DFT results

1. MgPd2CuGa2 (space group P-3m1): r²SCAN reflectivity for light of wavelength 450 nm 49 %, reflectivity for light of wavelength 550 nm 49 %, reflectivity for light of wavelength 633 nm 59 %, reflectivity for light of wavelength 650 nm 63 %
2. Pt3CuZn4 (space group I4/mmm, no. 139): r²SCAN reflectivity for light of wavelength 450 nm 52 %, reflectivity for light of wavelength 550 nm 57 %, reflectivity for light of wavelength 633 nm 64 %, reflectivity for light of wavelength 650 nm 66 %
3. La6Sb3P2Te (space group C2/m, no. 12): r2SCAN+rVV10 reflectivity for light of wavelength 450 nm 36 %, reflectivity for light of wavelength 550 nm 33 %, reflectivity for light of wavelength 633 nm 33 %, reflectivity for light of wavelength 650 nm 33 %
4. V2AuGa (space group P4/mmm): r²SCAN reflectivity for light of wavelength 450 nm 54 %, reflectivity for light of wavelength 550 nm 49 %, reflectivity for light of wavelength 633 nm 46 %, reflectivity for light of wavelength 650 nm 46 %
5. La2Pd (space group Pnma, no. 62): r²SCAN reflectivity for light of wavelength 450 nm 49 %, reflectivity for light of wavelength 550 nm 58 %, reflectivity for light of wavelength 633 nm 62 %, reflectivity for light of wavelength 650 nm 63 %
6. Mg5Zn2Sn (space group I4/mcm, no. 140): r²SCAN reflectivity for light of wavelength 450 nm 75 %, reflectivity for light of wavelength 550 nm 76 %, reflectivity for light of wavelength 633 nm 77 %, reflectivity for light of wavelength 650 nm 77 %
7. La3Rh4In4 (space group Immm): r²SCAN reflectivity for light of wavelength 450 nm 55 %, reflectivity for light of wavelength 550 nm 56 %, reflectivity for light of wavelength 633 nm 56 %, reflectivity for light of wavelength 650 nm 57 %
8. Ba3Al5 (space group P63/mmc, no. 194): r²SCAN reflectivity for light of wavelength 450 nm 53 %, reflectivity for light of wavelength 550 nm 51 %, reflectivity for light of wavelength 633 nm 51 %, reflectivity for light of wavelength 650 nm 51 %
9. Y3HfAs4 (space group Cmmm, no. 65): r²SCAN reflectivity for light of wavelength 450 nm 40 %, reflectivity for light of wavelength 550 nm 38 %, reflectivity for light of wavelength 633 nm 34 %, reflectivity for light of wavelength 650 nm 34 %
10. LaCu2AsN (space group Cmcm, no. 63): r²SCAN reflectivity for light of wavelength 450 nm 35 %, reflectivity for light of wavelength 550 nm 40 %, reflectivity for light of wavelength 633 nm 34 %, reflectivity for light of wavelength 650 nm 32 %
11. Ba2Cr2OSe2F2 (space group I4/mmm, no. 139): r²SCAN reflectivity for light of wavelength 450 nm 19 %, reflectivity for light of wavelength 550 nm 23 %, reflectivity for light of wavelength 633 nm 22 %, reflectivity for light of wavelength 650 nm 21 %
12. Mg2PtAu (space group P4/mmm): r²SCAN reflectivity for light of wavelength 450 nm 75 %, reflectivity for light of wavelength 550 nm 76 %, reflectivity for light of wavelength 633 nm 78 %, reflectivity for light of wavelength 650 nm 78 %